DFT results

amorphous form of InGaZnO<sub>4</sub>, O atom (of a hydroxyl; neighbours Ga at 2.01 Å (which has 5 O), Zn at 2.01 Å (4 O), Zn at 2.10 Å (5 O); H at 0.971 Å; 0.97 Å from the defect) at interstitial H (charge +1; as a hydroxyl; nearest metals Ga at 2.4 Å, Zn at 2.4 Å, Zn at 2.5 Å, Zn at 2.8 Å and Ga at 2.9 Å), spectrum broadened by 1 eV, photon energies calibrated using the experimental ZnO peak by LAK with a full core hole on r2SCAN geometries (remark: not checked against measurements; a learned potential made the glass) => O K-edge XANES peak cross-section (only peak) 1.21 Mb
amorphous form of Ga<sub>2</sub>O<sub>3</sub>, O atom (of a hydroxyl; neighbours Ga at 2.01 Å (which has 5 O), Ga at 2.07 Å (5 O); H at 0.974 Å; 0.97 Å from the defect) at interstitial H (charge +1; as a hydroxyl; nearest metals Ga at 2.5 Å, Ga at 2.6 Å, Ga at 2.6 Å, Ga at 3.2 Å and Ga at 3.3 Å), spectrum broadened by 1 eV, photon energies calibrated using the experimental ZnO peak by r2SCAN with a full core hole (remark: not checked against measurements; a learned potential made the glass) => O K-edge σ<sub>abs</sub> at peak 1 of 2 1.85 Mb, cross section at the 2nd of 2 maxima in the O K-edge NEXAFS 0.66 Mb